Relaxed structures from a DFT study of these cases:
- an O vacancy with 2 N in place of 2 O beside it near the interface of amorphous SiO2 on amorphous InGaZnO4
- an O vacancy near the interface of amorphous SiO2 on amorphous InGaZnO4

They can include metastable forms and reference structures, such as a clean host or a free molecule. Learned potentials proposed many of the starting structures, and made any amorphous part.

A periodic cell (Ga20In20N2O147Si35Zn20, charge +4, net moment 2 μB), relaxed in r2SCAN:
244
Lattice="11 0 0 0 11 0 0 0 26.3236" pbc="T T T"
Si 9.421 10.133 0.018
O 6.889 4.545 0.075
O 7.759 10.129 0.177
Zn 8.809 2.059 0.306
Zn 0.575 5.794 0.337
O 4.625 10.319 0.312
O 10.012 0.59 0.459
O 6.791 1.908 0.585
O 1.983 2.44 0.626
O 1.683 7.436 0.582
Ga 6.273 0.132 0.747
O 1.898 10.339 0.703
O 4.684 3.674 0.769
O 9.701 6 0.957
O 10.152 9.065 0.998
O 6.871 7.489 1.099
In 5.622 5.821 1.244
In 0.859 0.94 1.568
O 9.102 3.255 1.798
Zn 2.888 3.815 1.797
In 8.865 7.625 1.808
Ga 0.934 8.781 1.81
O 1.047 4.788 2.04
Zn 4.373 9.7 2.516
O 5.994 10.925 2.525
O 4.048 5.581 2.584
Ga 10.609 3.761 2.659
O 2.561 8.727 2.84
Zn 7.744 2.605 2.889
O 0.466 10.432 3.045
O 10.824 7.654 3.09
O 0.464 2.212 3.225
O 3.387 0.205 3.37
O 8.125 8.756 3.394
O 6.61 5.604 3.451
Zn 3.519 7.184 3.547
O 6.078 2.956 3.59
O 3.417 3.122 3.553
Zn 0.703 6.016 3.58
Ga 4.98 4.44 3.783
Zn 7.466 10.497 3.751
O 8.421 1.179 4.027
In 4.968 1.301 4.049
Zn 6.664 7.521 4.135
O 4.976 8.436 4.098
Ga 2.038 10.201 4.055
O 10.085 4.718 4.214
In 10.447 0.819 4.557
O 2.226 6.309 4.755
In 9.698 8.322 4.809
Ga 2.354 2.402 4.89
In 8.095 5.099 4.958
O 6.265 0.059 5.28
O 1.499 0.802 5.318
O 8.085 7.077 5.46
O 4.664 4.902 5.572
O 1.751 9.237 5.578
O 9.707 10.177 5.679
O 1.553 3.782 5.847
Zn 5.164 9.472 5.774
O 3.994 2.063 5.877
Zn 10.633 3.903 6.016
O 7.224 3.606 6.129
Ga 1.689 7.535 6.098
In 7.742 1.44 6.212
O 9.88 2.109 6.163
Ga 2.882 5.03 6.183
O 10.897 7.192 6.171
Ga 5.353 3.637 6.835
O 3.843 10.316 7.017
O 9.306 5.011 7.128
In 1.664 10.688 7.149
O 5.758 8.228 7.194
O 2.722 6.562 7.268
Ga 4.306 1.04 7.482
O 5.923 1.903 7.492
Ga 9.899 6.717 7.632
Zn 9.584 10.107 7.63
O 3.61 4.097 7.777
Zn 5.026 6.534 7.9
O 7.617 10.639 7.928
Zn 10.275 1.9 8.138
Ga 7.916 4.085 8.095
O 8.995 8.245 8.11
Ga 7.218 8.791 8.102
O 6.144 4.873 8.172
O 0.023 0.152 8.302
O 8.363 2.276 8.365
O 2.696 1.379 8.475
O 1.836 8.959 8.454
Ga 2.361 3.184 8.743
O 0.525 3.368 8.707
O 0.135 6.28 8.995
In 4.031 9.377 8.993
Ga 6.779 1.036 9.115
O 4.968 0.27 9.333
In 2.08 7.013 9.328
N 4.17 7.295 9.519
Ga 10.646 4.622 9.717
O 8.774 4.76 9.775
O 6.855 8.439 9.915
O 6.268 2.696 10.002
Zn 5.218 4.262 9.973
Zn 0.996 9.636 10.09
O 3.288 3.404 10.441
O 7.641 0.426 10.714
In 3.385 1.133 10.68
O 2.865 10.103 10.744
O 10.286 10.112 10.73
Ga 5.504 7.43 10.816
In 8.338 9.45 10.96
O 6.162 5.724 11.077
O 1.469 7.937 11.233
O 9.815 2.359 11.291
In 7.763 2.453 11.341
Ga 7.99 5.614 11.271
O 0.49 4.797 11.357
Ga 10.602 0.745 11.511
O 1.356 1.331 11.592
O 8.964 7.111 11.741
Zn 2.354 4.237 11.965
O 5.016 8.596 12.144
In 0.093 6.792 12.248
O 8.232 4.249 12.527
Zn 10.314 3.744 12.64
In 2.972 9.041 12.602
O 6.132 2.498 12.748
O 3.841 0.937 12.796
N 2.348 6.033 12.972
O 7.764 9.442 12.969
O 10.102 0.043 13.264
Si 5.203 1.421 13.535
O 3.027 6.929 13.479
In 1.746 1.341 13.642
O 2.67 3.258 13.626
O 10.562 8.341 13.63
Ga 5.925 9.191 13.646
Zn 8.094 0.188 13.727
O 10.429 5.455 13.733
Zn 8.637 7.812 13.65
O 1.491 10.205 13.786
O 6.107 0.128 13.853
O 10.994 2.543 14.114
Si 10.906 9.849 14.069
In 7.067 3.674 14.237
O 8.347 1.972 14.384
O 6.753 7.676 14.45
O 4.216 9.297 14.541
O 4.867 2.425 14.84
Si 9.739 2.433 15.128
Si 3.435 3.234 15.055
O 6.416 5.158 15.349
Si 9.947 5.417 15.26
O 9.253 3.952 15.543
O 8.738 6.518 15.451
Si 7.065 6.592 15.618
O 10.393 9.98 15.605
O 3.492 4.722 15.66
O 2.554 2.105 15.912
Si 4.211 9.71 16.118
O 0.203 5.597 16.216
O 10.056 1.466 16.357
O 5.553 10.574 16.395
O 2.892 10.6 16.453
O 8.086 10.757 16.646
Si 9.698 10.916 16.727
O 6.653 7.17 17.053
O 4.309 8.457 17.109
Si 2.705 1.029 17.195
Si 3.649 4.88 17.293
Si 6.685 0.111 17.404
O 4.617 3.625 17.538
O 6.49 1.716 17.609
Si 0.635 5.404 17.758
O 2.133 4.781 17.853
Si 5.292 7.444 17.899
O 1.369 1.145 18.045
O 4.4 6.11 17.971
O 3.966 1.272 18.167
O 10.271 10.595 18.184
Si 5.171 2.35 18.321
O 0.595 6.898 18.362
O 10.583 4.418 18.483
O 6.585 10.44 18.861
Si 0.161 0.677 19.017
O 10.189 1.925 19.324
O 5.801 7.996 19.335
O 2.629 8.047 19.637
O 5.484 2.801 19.828
Si 10.373 3.461 19.777
Si 1.176 7.341 19.791
Si 5.899 9.502 19.983
O 0.745 0.006 20.341
O 4.36 9.875 20.337
O 3.2 4.012 20.475
O 0.199 8.405 20.514
O 9.059 3.943 20.602
O 0.705 3.498 20.685
O 1.364 6.009 20.676
Si 4.737 3.766 20.891
Si 3.375 8.73 20.913
O 5.404 5.245 20.996
Si 1.825 4.543 21.142
Si 0.734 9.72 21.312
O 6.681 9.652 21.375
O 4.126 7.559 21.746
O 2.242 9.425 21.834
Si 5.114 6.353 22.146
Si 8.775 3.922 22.192
O 4.817 3.024 22.319
O 6.534 7.001 22.52
O 7.448 3.082 22.571
O 10.794 10.012 22.566
O 2.01 4.646 22.744
O 8.629 5.425 22.822
O 8.972 8.092 22.82
Si 6.718 10.359 22.848
O 6.03 0.82 22.875
O 10.139 3.356 22.858
Si 6.076 2.404 23.118
O 8.296 10.649 23.1
Si 7.989 6.867 23.173
Si 9.462 9.566 23.312
O 4.458 5.555 23.425
Si 3.019 4.99 23.947
O 6.068 9.453 24.009
Si 10.582 3.405 24.406
O 0.756 2.312 24.65
O 5.837 2.756 24.687
O 3.062 3.611 24.826
O 7.774 6.859 24.8
O 2.45 6.224 24.859
O 9.803 9.587 24.89
O 10.899 4.878 25.044
O 2.96 0.835 25.113
O 9.126 3.127 25.137
O 2.957 8.987 25.117
Si 2.235 2.302 25.334
In 6.295 8.275 25.596
In 8.745 5.182 25.684
Si 2.907 7.488 25.786
Si 3.107 10.41 25.915
Si 5.952 3.206 26.225
O 4.46 7.21 26.272

A periodic cell (Ga20In20N2O147Si35Zn20, charge +5, net moment 1 μB), relaxed in r2SCAN:
244
Lattice="11 0 0 0 11 0 0 0 26.3236" pbc="T T T"
O 6.898 4.545 0.033
Si 9.428 10.125 0.016
O 7.766 10.126 0.18
Zn 8.837 2.052 0.282
Zn 0.576 5.781 0.322
O 4.629 10.3 0.306
O 10.026 0.578 0.46
O 6.809 1.913 0.589
O 1.994 2.431 0.62
O 1.683 7.423 0.569
Ga 6.278 0.133 0.715
O 1.906 10.323 0.696
O 4.711 3.666 0.769
O 9.697 5.977 0.935
O 10.154 9.053 0.998
O 6.856 7.492 1.107
In 5.62 5.809 1.209
In 0.876 0.93 1.563
O 9.117 3.24 1.786
Zn 2.899 3.817 1.772
In 8.863 7.605 1.778
Ga 0.933 8.763 1.788
O 1.055 4.78 2.037
Zn 4.367 9.685 2.471
O 5.99 10.937 2.497
Ga 10.617 3.752 2.65
O 4.062 5.567 2.576
Zn 7.726 2.601 2.829
O 2.557 8.703 2.83
O 0.462 10.425 3.035
O 10.831 7.626 3.078
O 0.478 2.21 3.232
O 3.37 0.186 3.334
O 6.626 5.582 3.434
O 8.144 8.748 3.376
O 3.437 3.113 3.526
Zn 3.523 7.165 3.529
Zn 0.725 6.003 3.574
O 6.119 2.95 3.664
Zn 7.469 10.484 3.694
Ga 4.997 4.438 3.781
O 8.431 1.175 3.993
In 4.953 1.294 3.976
Ga 2.034 10.172 4.029
Zn 6.687 7.504 4.084
O 4.994 8.413 4.051
O 10.101 4.671 4.234
In 10.45 0.825 4.55
O 2.24 6.298 4.767
In 9.716 8.303 4.788
Ga 2.364 2.417 4.865
In 8.113 5.09 4.921
O 6.251 0.043 5.231
O 1.496 0.826 5.299
O 8.097 7.063 5.439
O 4.676 4.907 5.575
O 1.713 9.236 5.564
O 9.756 10.164 5.65
Zn 5.201 9.418 5.723
O 4.034 2.069 5.825
O 1.561 3.763 5.875
Zn 10.631 3.854 6.039
In 7.698 1.432 6.094
Ga 1.699 7.533 6.1
O 7.276 3.634 6.179
Ga 2.886 5.037 6.204
O 10.908 7.194 6.181
O 9.805 2.06 6.261
Ga 5.357 3.635 6.83
O 3.841 10.277 6.901
In 1.683 10.725 7.094
O 9.373 5.016 7.164
O 5.784 8.237 7.215
O 2.714 6.574 7.297
Ga 4.367 0.987 7.354
O 5.976 1.895 7.456
Zn 9.63 10.102 7.573
Ga 9.936 6.736 7.658
O 3.617 4.077 7.766
O 7.69 10.661 7.849
Zn 5.023 6.532 7.904
Ga 7.943 4.145 8.076
O 9.026 8.267 8.119
Ga 7.247 8.813 8.12
O 6.135 4.839 8.215
O 0.049 0.163 8.338
Zn 10.176 1.895 8.252
O 2.77 1.326 8.364
O 1.822 9.005 8.474
O 8.302 2.387 8.664
Ga 2.352 3.101 8.67
O 0.508 3.339 8.764
In 4.005 9.359 8.884
Ga 6.835 0.977 9.037
O 0.158 6.33 9.058
O 5.089 0.121 9.155
In 2.074 7.091 9.411
N 4.17 7.327 9.506
Ga 10.645 4.658 9.73
O 8.776 4.863 9.772
O 6.911 8.461 9.941
Zn 1.002 10.065 9.907
Zn 5.188 4.261 9.967
O 5.862 2.451 10.142
O 3.24 3.315 10.368
In 3.905 1.232 10.595
O 2.861 10.341 10.648
O 7.634 0.411 10.665
Ga 5.504 7.488 10.795
O 10.38 10.182 10.883
O 6.15 5.764 11.038
In 8.402 9.479 11.002
In 7.66 2.462 11.243
Ga 7.98 5.687 11.264
O 9.706 2.387 11.373
O 0.441 4.808 11.405
O 1.713 7.834 11.481
Ga 10.567 0.834 11.694
O 1.271 1.574 11.783
Zn 1.937 3.555 11.797
O 8.989 7.162 11.761
O 4.958 8.645 12.127
In 0.11 6.836 12.298
O 8.147 4.283 12.49
In 2.973 9.33 12.514
Zn 10.178 3.792 12.694
O 3.867 0.912 12.77
O 6.152 2.454 12.784
N 2.768 5.862 12.897
O 7.743 9.479 12.99
O 3.779 6.214 13.302
O 10.047 0.078 13.396
Si 5.194 1.408 13.574
O 2.646 3.284 13.645
Ga 5.888 9.192 13.647
Zn 8.613 7.846 13.672
O 10.545 8.372 13.677
In 1.691 1.376 13.82
O 10.413 5.498 13.76
O 1.458 10.259 13.805
O 6.071 0.109 13.938
Zn 8.05 0.195 13.875
Si 10.886 9.87 14.141
O 10.934 2.606 14.185
In 7.04 3.698 14.232
O 6.696 7.665 14.407
O 8.298 2.012 14.463
O 4.145 9.271 14.518
O 4.836 2.43 14.85
Si 3.414 3.248 15.07
Si 9.685 2.479 15.203
O 6.373 5.171 15.349
Si 9.914 5.466 15.289
O 8.691 6.562 15.439
O 9.211 4.011 15.588
Si 7.014 6.61 15.603
O 3.452 4.738 15.674
O 10.437 9.993 15.694
O 2.524 2.09 15.914
Si 4.151 9.663 16.112
O 0.169 5.669 16.238
O 10.013 1.488 16.409
O 5.518 10.475 16.423
O 2.855 10.591 16.439
O 8.058 10.75 16.599
Si 9.669 10.931 16.772
O 6.597 7.209 17.024
O 4.205 8.383 17.073
Si 2.669 1.004 17.214
Si 3.614 4.871 17.315
Si 6.656 0.077 17.39
O 4.537 3.573 17.509
O 6.432 1.682 17.565
Si 0.606 5.447 17.778
O 2.095 4.799 17.86
Si 5.24 7.437 17.893
O 1.321 1.118 18.038
O 4.411 6.064 18.003
O 3.929 1.236 18.184
O 10.187 10.625 18.25
Si 5.134 2.324 18.31
O 0.595 6.934 18.39
O 10.545 4.459 18.482
O 6.611 10.44 18.863
Si 0.12 0.698 19.052
O 10.172 1.966 19.342
O 5.763 8.015 19.309
O 2.644 8.081 19.648
O 5.479 2.813 19.796
Si 10.355 3.504 19.783
Si 1.194 7.371 19.815
Si 5.907 9.506 19.98
O 4.378 9.905 20.349
O 0.731 0.039 20.367
O 3.203 4.014 20.459
O 0.217 8.431 20.539
O 9.05 3.994 20.617
O 0.701 3.538 20.666
O 1.399 6.039 20.694
Si 4.741 3.773 20.875
Si 3.392 8.76 20.927
O 5.4 5.254 20.984
Si 1.836 4.559 21.136
Si 0.748 9.748 21.335
O 6.7 9.626 21.37
O 4.143 7.581 21.753
O 2.261 9.463 21.844
Si 5.12 6.36 22.141
Si 8.779 3.926 22.208
O 4.829 3.025 22.3
O 6.548 6.99 22.515
O 7.455 3.078 22.572
O 10.81 10.024 22.593
O 2.021 4.627 22.739
O 6.037 0.812 22.837
O 10.152 3.348 22.844
O 8.989 8.085 22.812
Si 6.724 10.35 22.837
O 8.633 5.411 22.895
Si 6.081 2.391 23.099
O 8.301 10.639 23.102
Si 7.995 6.876 23.182
Si 9.47 9.561 23.314
O 4.464 5.556 23.418
Si 3.029 4.981 23.938
O 6.064 9.461 24.006
Si 10.6 3.392 24.39
O 0.771 2.299 24.641
O 5.838 2.718 24.677
O 3.078 3.603 24.826
O 7.778 6.89 24.81
O 2.451 6.211 24.851
O 9.802 9.569 24.893
O 10.916 4.864 25.031
O 2.973 0.825 25.11
O 9.14 3.117 25.117
O 2.958 8.976 25.103
Si 2.248 2.293 25.325
In 8.756 5.181 25.632
In 6.288 8.279 25.592
Si 2.906 7.477 25.771
Si 3.109 10.396 25.901
Si 5.969 3.2 26.202
O 4.457 7.203 26.264

A periodic cell (Ga20In20N2O147Si35Zn20, charge +3, net moment 1 μB), relaxed in r2SCAN:
244
Lattice="11 0 0 0 11 0 0 0 26.3236" pbc="T T T"
Si 9.416 10.145 0.032
O 6.889 4.553 0.092
O 7.755 10.13 0.173
O 4.648 10.316 0.28
Zn 8.788 2.091 0.372
Zn 0.573 5.793 0.389
O 9.992 0.607 0.478
O 6.766 1.911 0.539
O 1.992 2.46 0.633
O 1.674 7.444 0.57
Ga 6.271 0.147 0.75
O 4.652 3.725 0.723
O 1.911 10.354 0.702
O 9.697 6.022 0.958
O 10.148 9.075 1.01
O 6.868 7.498 1.123
In 5.614 5.83 1.263
In 0.86 0.951 1.558
O 9.091 3.309 1.838
Zn 2.882 3.839 1.827
In 8.869 7.629 1.837
Ga 0.94 8.771 1.824
O 1.046 4.82 2.1
O 6.019 10.881 2.52
O 4.048 5.597 2.612
Zn 4.419 9.654 2.551
Ga 10.607 3.788 2.707
O 2.592 8.708 2.821
Zn 7.763 2.663 2.979
O 0.496 10.426 3.033
O 10.833 7.649 3.099
O 0.434 2.205 3.2
O 5.981 2.93 3.315
O 3.436 0.174 3.374
O 8.143 8.737 3.434
O 6.637 5.587 3.484
O 3.387 3.131 3.573
Zn 3.501 7.175 3.64
Zn 0.713 6.034 3.699
Ga 5.006 4.437 3.777
Zn 7.493 10.488 3.752
O 8.446 1.171 4.013
In 4.997 1.3 4.041
Ga 2.072 10.18 4.034
O 4.997 8.417 4.138
Zn 6.681 7.488 4.155
O 10.094 4.73 4.274
In 10.477 0.799 4.54
In 9.732 8.297 4.846
Ga 2.387 2.418 4.936
O 2.212 6.375 4.87
In 8.095 5.091 5.092
O 6.294 0.062 5.282
O 1.535 0.809 5.296
O 4.653 4.9 5.546
O 8.094 7.086 5.512
O 1.75 9.228 5.546
O 9.73 10.169 5.686
Zn 5.214 9.469 5.796
O 4.048 2.056 5.879
O 7.097 3.46 5.856
O 1.563 3.78 5.897
O 9.942 2.077 6.147
Zn 10.629 3.895 6.072
In 7.786 1.448 6.195
Ga 2.887 5.056 6.181
O 10.91 7.143 6.206
Ga 1.692 7.617 6.35
Ga 5.386 3.627 6.781
O 3.876 10.317 7.038
In 1.71 10.686 7.104
O 9.188 4.92 7.174
O 2.819 6.523 7.339
O 5.726 8.242 7.264
Ga 4.343 1.05 7.506
O 5.963 1.9 7.527
Ga 9.865 6.624 7.636
Zn 9.59 10.056 7.636
O 3.651 4.066 7.771
Zn 4.958 6.512 7.931
O 7.639 10.572 7.965
Zn 10.344 1.844 8.109
O 6.162 4.888 8.081
O 9.01 8.184 8.117
Ga 7.24 8.722 8.14
O 1.752 8.803 8.241
O 0.075 0.074 8.303
O 8.425 2.179 8.285
O 2.689 1.368 8.424
Ga 7.825 3.974 8.439
Ga 2.379 3.176 8.713
O 0.539 3.31 8.727
O 0.179 6.179 8.919
In 4.115 9.365 8.979
Ga 6.85 1.023 9.085
O 4.995 0.331 9.353
In 2.073 6.997 9.409
N 4.161 7.307 9.576
Ga 10.682 4.59 9.744
O 6.604 2.974 9.84
O 8.819 4.784 9.855
O 6.854 8.401 9.945
Zn 0.875 9.639 9.884
Zn 5.19 4.269 9.975
O 3.345 3.34 10.419
In 3.316 1.101 10.649
O 2.796 10.087 10.568
O 7.551 0.444 10.747
O 10.184 10.146 10.654
Ga 5.468 7.434 10.899
In 8.283 9.447 11.008
O 6.157 5.728 11.094
O 1.277 8.061 11.087
O 9.79 2.337 11.323
Ga 7.99 5.625 11.341
In 7.752 2.418 11.436
O 0.469 4.734 11.378
Ga 10.567 0.714 11.502
O 1.321 1.279 11.565
O 8.975 7.107 11.783
Zn 2.491 4.338 11.937
O 5.06 8.807 12.053
In 0.217 6.762 12.33
In 2.931 9.051 12.477
Zn 10.322 3.739 12.65
O 8.18 4.234 12.581
O 6.023 2.514 12.665
N 2.319 6.123 12.669
O 3.793 0.893 12.771
O 3.282 6.979 12.884
O 7.769 9.45 13.035
O 10.087 0.021 13.261
Si 5.151 1.409 13.491
In 1.698 1.346 13.61
O 2.631 3.24 13.61
Zn 8.65 7.786 13.645
Ga 5.9 9.201 13.645
O 10.575 8.329 13.672
O 6.088 0.158 13.848
Zn 8.086 0.176 13.799
O 10.373 5.434 13.755
O 1.489 10.214 13.767
O 10.946 2.529 14.137
Si 10.913 9.843 14.072
In 6.963 3.664 14.235
O 8.29 1.987 14.393
O 6.705 7.616 14.373
O 4.224 9.275 14.557
O 4.845 2.436 14.8
Si 3.402 3.239 15.03
Si 9.686 2.448 15.145
Si 9.899 5.411 15.276
O 6.388 5.14 15.402
O 8.699 6.525 15.463
O 9.212 3.953 15.59
O 3.483 4.73 15.631
Si 7.024 6.594 15.591
O 10.417 10.011 15.615
O 2.548 2.138 15.936
Si 4.198 9.715 16.114
O 0.16 5.607 16.229
O 10 1.483 16.379
O 2.888 10.626 16.438
O 5.547 10.57 16.401
O 8.078 10.739 16.638
Si 9.69 10.923 16.731
O 6.613 7.233 17.004
Si 2.7 1.046 17.192
O 4.26 8.492 17.15
Si 3.647 4.89 17.262
Si 6.68 0.109 17.397
O 4.611 3.632 17.517
O 6.486 1.717 17.591
O 2.132 4.799 17.83
Si 0.629 5.414 17.754
O 4.402 6.117 17.944
Si 5.27 7.468 17.885
O 1.362 1.145 18.047
O 3.959 1.284 18.171
O 10.253 10.607 18.195
Si 5.168 2.36 18.3
O 0.598 6.91 18.358
O 10.598 4.427 18.507
O 6.587 10.452 18.863
Si 0.156 0.682 19.022
O 10.191 1.933 19.342
O 5.802 8.003 19.325
O 2.634 8.041 19.645
O 5.496 2.821 19.802
Si 10.385 3.467 19.796
Si 1.179 7.341 19.79
Si 5.901 9.507 19.978
O 0.743 0.004 20.342
O 4.362 9.876 20.337
O 3.207 4.016 20.461
O 0.204 8.404 20.518
O 9.078 3.959 20.627
O 0.718 3.488 20.704
O 1.358 6.002 20.663
Si 4.746 3.772 20.874
Si 3.381 8.73 20.917
O 5.407 5.253 20.987
Si 1.835 4.545 21.14
Si 0.737 9.72 21.316
O 6.683 9.664 21.371
O 4.136 7.563 21.751
O 2.247 9.428 21.834
Si 5.126 6.355 22.146
Si 8.787 3.93 22.217
O 4.828 3.016 22.292
O 6.55 6.998 22.506
O 7.457 3.084 22.569
O 10.802 10.008 22.572
O 2.027 4.668 22.735
O 8.981 8.093 22.845
O 6.04 0.825 22.898
O 10.145 3.362 22.89
O 8.635 5.429 22.855
Si 6.726 10.361 22.85
Si 6.08 2.414 23.118
O 8.307 10.652 23.09
Si 7.989 6.874 23.196
Si 9.47 9.572 23.326
O 4.476 5.551 23.421
Si 3.03 5.001 23.947
O 6.089 9.432 23.995
Si 10.584 3.404 24.443
O 0.757 2.306 24.669
O 5.825 2.809 24.668
O 3.057 3.614 24.808
O 2.466 6.241 24.847
O 7.758 6.867 24.817
O 9.813 9.614 24.9
O 2.973 0.849 25.119
O 10.913 4.872 25.079
O 2.956 8.998 25.114
O 9.129 3.126 25.172
Si 2.242 2.313 25.344
In 6.29 8.303 25.629
In 8.741 5.187 25.703
Si 2.908 7.5 25.787
Si 3.119 10.419 25.917
Si 5.935 3.228 26.219
O 4.458 7.226 26.281

A periodic cell (Ga20In20N2O147Si35Zn20, charge +4), relaxed in r2SCAN:
244
Lattice="11 0 0 0 11 0 0 0 26.3236" pbc="T T T"
Si 9.417 10.134 0.021
O 6.888 4.546 0.071
O 7.756 10.129 0.18
Zn 8.805 2.062 0.308
Zn 0.577 5.796 0.338
O 4.623 10.32 0.316
O 10.008 0.592 0.458
O 6.787 1.91 0.579
O 1.984 2.44 0.627
O 1.685 7.438 0.582
Ga 6.271 0.135 0.748
O 1.896 10.341 0.702
O 4.683 3.678 0.766
O 9.703 6.002 0.958
O 10.152 9.068 1.001
O 6.872 7.49 1.103
In 5.623 5.822 1.244
In 0.855 0.942 1.565
O 9.099 3.264 1.796
Zn 2.888 3.816 1.798
In 8.867 7.625 1.81
Ga 0.935 8.783 1.811
O 1.049 4.79 2.041
Zn 4.378 9.702 2.518
O 5.998 10.928 2.526
O 4.051 5.584 2.585
Ga 10.608 3.766 2.657
O 2.564 8.73 2.838
Zn 7.748 2.614 2.895
O 0.468 10.434 3.044
O 10.827 7.656 3.09
O 0.458 2.213 3.219
O 3.393 0.207 3.37
O 8.129 8.76 3.394
O 6.614 5.606 3.453
Zn 3.521 7.187 3.547
O 6.078 2.959 3.583
O 3.418 3.126 3.554
Zn 0.703 6.017 3.583
Ga 4.984 4.444 3.784
Zn 7.472 10.502 3.751
O 8.424 1.185 4.028
In 4.974 1.303 4.05
Zn 6.668 7.523 4.132
O 4.98 8.438 4.098
Ga 2.041 10.206 4.052
O 10.088 4.719 4.215
In 10.451 0.824 4.557
O 2.228 6.313 4.755
In 9.702 8.328 4.809
Ga 2.363 2.409 4.896
In 8.099 5.103 4.964
O 6.271 0.062 5.282
O 1.504 0.81 5.315
O 8.088 7.083 5.46
O 4.667 4.906 5.572
O 1.747 9.245 5.574
O 9.709 10.183 5.679
Zn 5.173 9.472 5.774
O 4.005 2.07 5.878
O 1.558 3.787 5.85
Zn 10.637 3.903 6.019
O 7.226 3.606 6.127
Ga 1.693 7.543 6.097
In 7.747 1.443 6.216
O 9.887 2.109 6.167
Ga 2.886 5.037 6.183
O 10.901 7.194 6.168
Ga 5.355 3.637 6.833
O 3.848 10.318 7.009
O 9.304 5.014 7.122
In 1.669 10.696 7.146
O 5.76 8.234 7.202
O 2.734 6.573 7.262
Ga 4.314 1.04 7.481
O 5.929 1.905 7.495
Ga 9.901 6.718 7.628
Zn 9.587 10.108 7.629
O 3.611 4.103 7.779
Zn 5.03 6.536 7.903
O 7.622 10.64 7.932
Zn 10.279 1.899 8.144
Ga 7.92 4.086 8.1
O 8.998 8.245 8.109
Ga 7.222 8.793 8.11
O 6.147 4.874 8.171
O 0.028 0.148 8.308
O 8.367 2.275 8.366
O 1.841 8.961 8.44
O 2.694 1.377 8.458
Ga 2.36 3.18 8.733
O 0.525 3.37 8.707
O 0.143 6.279 8.981
In 4.036 9.377 8.986
Ga 6.785 1.034 9.119
O 4.972 0.272 9.328
In 2.082 7.018 9.318
N 4.172 7.296 9.522
Ga 10.651 4.63 9.722
O 8.776 4.766 9.774
O 6.86 8.436 9.923
O 6.275 2.696 10.005
Zn 5.232 4.265 9.971
Zn 0.991 9.645 10.07
O 3.298 3.373 10.432
O 7.642 0.42 10.721
In 3.387 1.14 10.676
O 2.862 10.12 10.726
O 10.287 10.109 10.737
Ga 5.502 7.434 10.822
In 8.343 9.443 10.971
O 6.167 5.73 11.081
O 1.486 7.958 11.216
O 9.81 2.355 11.3
Ga 7.999 5.619 11.275
In 7.761 2.447 11.352
O 0.485 4.793 11.357
Ga 10.597 0.742 11.516
O 1.351 1.322 11.598
O 8.979 7.109 11.751
Zn 2.419 4.242 11.956
O 5.007 8.625 12.134
In 0.133 6.796 12.283
O 8.223 4.247 12.53
Zn 10.321 3.746 12.636
In 2.972 9.109 12.602
O 3.831 0.919 12.805
O 6.119 2.486 12.752
N 2.322 6.082 12.803
O 7.762 9.437 12.981
O 3.236 6.8 13.142
O 10.093 0.043 13.272
Si 5.193 1.41 13.543
In 1.727 1.354 13.646
O 2.661 3.256 13.644
Zn 8.638 7.799 13.648
O 10.561 8.345 13.646
Zn 8.085 0.185 13.736
O 10.429 5.441 13.748
Ga 5.922 9.183 13.65
O 1.484 10.217 13.801
O 6.096 0.118 13.867
O 10.979 2.544 14.126
Si 10.898 9.854 14.081
In 7.055 3.673 14.235
O 8.333 1.971 14.391
O 6.736 7.654 14.432
O 4.206 9.269 14.55
O 4.86 2.417 14.848
Si 9.723 2.432 15.138
Si 3.43 3.227 15.07
Si 9.935 5.41 15.268
O 6.406 5.148 15.363
O 8.726 6.514 15.447
O 9.238 3.949 15.56
Si 7.054 6.587 15.613
O 10.392 9.985 15.618
O 3.481 4.728 15.658
O 2.55 2.105 15.933
Si 4.199 9.695 16.127
O 0.189 5.602 16.226
O 10.041 1.467 16.368
O 5.547 10.547 16.405
O 2.887 10.594 16.456
O 8.078 10.751 16.647
Si 9.688 10.917 16.738
O 6.644 7.182 17.043
O 4.285 8.437 17.115
Si 2.699 1.02 17.205
Si 3.642 4.878 17.294
Si 6.677 0.102 17.406
O 4.587 3.601 17.523
O 6.476 1.707 17.601
Si 0.625 5.409 17.766
O 2.127 4.796 17.856
Si 5.288 7.438 17.9
O 4.417 6.09 17.977
O 1.361 1.133 18.053
O 3.959 1.255 18.181
O 10.256 10.595 18.196
Si 5.16 2.341 18.318
O 0.582 6.903 18.371
O 10.581 4.417 18.489
O 6.584 10.441 18.869
Si 0.152 0.674 19.027
O 10.184 1.925 19.332
O 5.8 7.995 19.333
O 2.623 8.041 19.643
O 5.482 2.813 19.816
Si 10.372 3.46 19.783
Si 1.168 7.341 19.8
Si 5.896 9.499 19.985
O 4.356 9.871 20.335
O 0.738 0.006 20.351
O 3.199 4.019 20.473
O 0.195 8.406 20.525
O 9.059 3.947 20.607
O 0.707 3.493 20.688
O 1.353 6.006 20.681
Si 4.737 3.77 20.887
Si 3.372 8.727 20.916
O 5.406 5.247 20.997
Si 1.823 4.543 21.145
Si 0.732 9.72 21.322
O 6.676 9.648 21.379
O 4.126 7.558 21.749
O 2.242 9.425 21.838
Si 5.115 6.353 22.15
Si 8.774 3.923 22.197
O 4.817 3.021 22.31
O 6.533 7.001 22.524
O 7.448 3.081 22.572
O 10.797 10.011 22.578
O 2.01 4.645 22.745
O 8.627 5.425 22.83
O 8.972 8.091 22.82
O 6.029 0.82 22.876
O 10.139 3.357 22.861
Si 6.716 10.358 22.85
Si 6.074 2.404 23.116
O 8.296 10.648 23.097
Si 7.988 6.868 23.177
Si 9.46 9.565 23.316
O 4.459 5.552 23.426
Si 3.019 4.991 23.948
O 6.069 9.454 24.012
Si 10.583 3.405 24.409
O 0.756 2.311 24.652
O 5.831 2.761 24.683
O 3.061 3.611 24.827
O 7.775 6.862 24.804
O 2.451 6.226 24.859
O 9.795 9.583 24.894
O 10.901 4.877 25.046
O 2.962 0.836 25.114
O 9.126 3.128 25.138
O 2.958 8.989 25.117
Si 2.236 2.302 25.335
In 6.297 8.277 25.601
In 8.746 5.182 25.686
Si 2.909 7.489 25.787
Si 3.107 10.411 25.917
Si 5.95 3.208 26.221
O 4.461 7.211 26.273
